DFT results

Compound, Space group, Functional, Result
Ca₁₀AlTi₈NbSi₁₀O₅₀, "P-1, #2", r²SCAN+rVV10, calculated density 3.62 g/cc; energy relative to competing phases 2 meV atom⁻¹; cohesive energy 6.64 eV atom⁻¹
NaCu₂Te₂, "P-3m1, #164", DFT (LDA), bulk modulus K 45 GPa
Mg₄CdS₅, "R3m, #160", r²SCAN+rVV10, computed energy band gap 2.8 eV
Sc₂Ni₃P₄, "P-4m2, #115", DFT (r2SCAN), minimum over directions of the r2SCAN phonon-limited resistivity ρ at room temperature 28.23 micro-ohm cm